First-principles data

DFT (PBEsol) run on SmCoGe [P4/nmm] finished: magnetization M = 2.03 μ_B/atom